First-principles data

According to r2SCAN, the Ca-Ni-Sn compound Ca₂Ni₃Sn (R3̄m) has an interband contribution to ε_2 at 0.5 eV of 98, an interband contribution to ε_2 at 0.75 eV of 65, an interband contribution to ε_2 at 1 eV of 34, an interband contribution to ε_2 at 1.25 eV of 24, an interband contribution to ε_2 at 1.5 eV of 15 and an interband contribution to ε_2 at 2 eV of 9.6.
At the r2SCAN level, Y₂In₃Ge₃ (yttrium indium germanide) (Pmmm) shows an interband contribution to ε_2 at 0.5 eV of 93, an interband contribution to ε_2 at 0.75 eV of 57, an interband contribution to ε_2 at 1 eV of 40, an interband contribution to ε_2 at 1.25 eV of 35, an interband contribution to ε_2 at 1.5 eV of 29 and an interband contribution to ε_2 at 2 eV of 23.